- Nb2Ru3Ir3 [Pmmm, #47]: r2SCAN B0 314 GPa